## NaW2N3 in P63/mmc, No. 194
r2SCAN results
magnetic moment per atom: 0.00 μB per atom

## Cr5Al8 in I4/m, No. 87
r2SCAN results
magnetic moment per atom: 0.00 μB per atom